crystal  symmetry  case  method  remark  result
Tl3BiTe4  I4/mmm  -  PBEsol+D3(BJ)  -  density of states within about 0.2 eV of the Fermi energy 0.501 states/eV per atom
GaNiW4C2  P-6m2, no. 187  -  r²SCAN  doubtful: the average over energy may be far from the value at the Fermi level itself, and can even change the other way  density of states within about 0.2 eV of the Fermi energy 0.636 states/eV per atom
MoTaSi  P-62m, no. 189  -  HISS  -  density of states within about 0.2 eV of the Fermi energy 0.226 states/eV per atom
AlGaPdLa  R3m, no. 160  -  PBEsol  -  density of states within about 0.2 eV of the Fermi energy 0.647 states/eV per atom; mean Fermi speed 3.872 10⁵ m/s; polycrystalline shear modulus in the Voigt-Reuss-Hill approximation 40.84 GPa; VRH-averaged elastic modulus E 105.7 GPa; C11 170.0 GPa; C12 71.69 GPa
TaV2N  C2/m  -  HSE06  -  density of states within about 0.2 eV of the Fermi energy 0.341 states/eV per atom; mean Fermi speed 4.129 10⁵ m/s
Al5Cu  C2/m, no. 12  -  LDA  -  density of states within about 0.2 eV of the Fermi energy 0.393 states/eV per atom
LiCaSb  I4/mmm, no. 139  -  LDA  -  density of states within about 0.2 eV of the Fermi energy 0.251 states/eV per atom
Ca2AgSi  Fm-3m  -  LDA+SOC  -  density of states within about 0.2 eV of the Fermi energy 0.445 states/eV per atom; mean Fermi speed 5.285 10⁵ m/s
PbSiGe6  I-4, no. 82  +2% biaxial strain in the (001) plane  TASK  -  density of states within about 0.2 eV of the Fermi energy 0.004 states/eV per atom
AgBaSb  P-6m2, no. 187  -  LDA  -  density of states within about 0.2 eV of the Fermi energy 0.262 states/eV per atom; mean Fermi speed 2.208 10⁵ m/s
ZnHf  P4/nmm, no. 129  -  SOGGA  -  density of states within about 0.2 eV of the Fermi energy 0.666 states/eV per atom; mean Fermi speed 3.514 10⁵ m/s
WNb2TiP4  Pmm2, no. 25  -  OFR2  -  density of states within about 0.2 eV of the Fermi energy 0.301 states/eV per atom